Formula  Space group  System  Functional  Result
Ir3Rh  #123  Ni on the Ir site (Ni_Ir) (next to 12 Ir), substitution level 1/24  GGA-PBEsol  ΔE_sub 0.14 eV
YCuOSe  P4/nmm  (100) surface, 9.6 Å film  GGA-PBEsol  IP 3.75 eV
Pd2In3  #127  (100) surface plane, 7.3 Å thick  PET-MAD-S 1.6 (machine-learned potential)  surface energy 0.97 J/m²
DyAu2Al2  #129  (100) surface plane, 4.3 Å thick  BLYP+U+SOC  mean density of states in a window of roughly ±0.2 eV centred on E_F 1.031 states/eV per atom; largest atomic spin magnetic moment 4.949 μ_B; maximum absolute site-resolved orbital moment m_orb 1.857 μ_B
YSeO3F  #11  (010) surface plane, 7.0 Å thick  HISS  CBM depth below vacuum 1.54 eV
lead hafnium oxide (PbHfO3)  #46  -  r²SCAN  cell parameter a 5.518 angstrom; lattice parameter b 9.919 angstrom; lattice parameter c 5.543 angstrom
MgAuCu2  #123  -  r2SCAN+SOC  mean density of states in a window of roughly ±0.4 eV centred on E_F 0.308 states/eV per atom
Co2AgCu  #139  neutral vacancy on the Ag sublattice (V_Ag), simulation box of 36 atoms  r²SCAN  average outward movement of the atoms coordinating the defect site -0.105 angstrom; maximum change in position of a host atom 0.281 angstrom
W2MoN3  #187  S on the N site (S_N) (next to 6 W), substitution level 1/12  GGA-PBEsol  mean density of states in a window of roughly ±0.4 eV centred on E_F 0.528 states/eV per atom
Cs2SnBrI3  Immm  neutral Sn vacancy, 35-atom cell  r²SCAN  average outward movement of the atoms coordinating the defect site 0.138 angstrom; maximum change in position of a host atom 0.347 angstrom
trigonal dilithium hexafluorozirconate  -  (11-20) surface plane, 10.0 Å thick  HISS  calculated direct band gap 9.204 eV
TiCu2Al4  R3m  (11-20) surface, 4.2 Å film  HSE  mean density of states in a window of roughly ±0.2 eV centred on E_F 0.452 states/eV per atom